Simulation summary

Si(111) with an overlayer of SiO2, Si atom (bonded to 3 O at 1.62 to 1.65 Å and 1 Si at 2.33 Å; 1.5 Å from the defect's centre; 1.7 Å into the amorphous SiO2 from the interface) at an O vacancy (charge 0; 2.5 Å into the amorphous SiO2 from the interface) in a stack by DFT-HSE06 (remark: one small model of the interface) → q_Si (IAO, ground state) 1.38 e